[HISS] a Si vacancy with added 3 H near the interface of SiO2 on the polar faces of 4H-SiC, 0.7 Å into the 4H-SiC from interface 1, the Si face, (0001), of 4H-SiC against SiO2 (remark: one site in one model; includes a wider rearrangement of the stack; its rebonding leaves an atom further out short of a bond; a broken-symmetry spin state; not checked against measurements): binding energy against dissociation into 3 free H atoms (positive = bound), with charge -1 conserved = 12.41 eV